Formula, Space group, Case, Functional, Result
GeS2, Ibam, at a temperature of 300 K, r²SCAN+rVV10, median group velocity of heat-carrying phonons along the direction of highest thermal conductivity 5.6 km s⁻¹; τ_median of heat carriers along the axis of largest κ 4.6 ps
V4SrO9, P4/n, at a temperature of 300 K, r²SCAN+U, median group velocity of heat-carrying phonons along the direction of highest thermal conductivity 2.7 km s⁻¹; τ_median of heat carriers along the axis of largest κ 16 ps
HfS2, R-3m, at a temperature of 600 K, r²SCAN+rVV10, median group velocity of heat-carrying phonons along the direction of highest thermal conductivity 2.7 km s⁻¹; τ_median of heat carriers along the axis of largest κ 8.2 ps
BaCr2S4, Pmmn, at 300 K, DFT-r2SCAN, median group velocity of heat-carrying phonons along the direction of highest thermal conductivity 2.3 km s⁻¹; τ_median of heat carriers along the axis of largest κ 8.9 ps
GeAsSe, C2/m, at a temperature of 300 K, r²SCAN+rVV10, median group velocity of heat-carrying phonons along the direction of highest thermal conductivity 2.0 km s⁻¹; τ_median of heat carriers along the axis of largest κ 12 ps
hollandite Ru6BaO12, P4/n, at a temperature of 300 K, DFT-r2SCAN, "median phonon group velocity (heat-carrying modes, minimum-κ direction) 1.9 km s⁻¹; median lifetime of heat-carrying phonons along the direction of lowest thermal conductivity 22 ps"
Ga2SeS2, Imm2, at a temperature of 600 K, DFT-r2SCAN, median group velocity of heat-carrying phonons along the direction of highest thermal conductivity 1.9 km s⁻¹; τ_median of heat carriers along the axis of largest κ 6.9 ps
molysite (FeCl3), R-3, at 300 K, r²SCAN+U+rVV10, median group velocity of heat-carrying phonons along the direction of highest thermal conductivity 2.0 km s⁻¹; τ_median of heat carriers along the axis of largest κ 7.5 ps
Y2CuInS4, Cmcm, at 300 K, DFT-r2SCAN, median group velocity of heat-carrying phonons along the direction of highest thermal conductivity 1.3 km s⁻¹; τ_median of heat carriers along the axis of largest κ 2.2 ps
ZnNdCsTe3, Cmcm, at a temperature of 300 K, r²SCAN+rVV10, median group velocity of heat-carrying phonons along the direction of highest thermal conductivity 1.2 km s⁻¹; τ_median of heat carriers along the axis of largest κ 9.9 ps
CuPbP2O7, P2_1/c, at a temperature of 600 K, DFT-r2SCAN, median group velocity of heat-carrying phonons along the direction of highest thermal conductivity 1.3 km s⁻¹; τ_median of heat carriers along the axis of largest κ 1.9 ps
CoCsCl3, P6_3/mmc, at a temperature of 300 K, r²SCAN+U+rVV10, "median phonon group velocity (heat-carrying modes, minimum-κ direction) 1.3 km s⁻¹; median lifetime of heat-carrying phonons along the direction of lowest thermal conductivity 8.4 ps"